* MgHgZnTe3 (P3m1): HSE03 calculated band gap 0.00 eV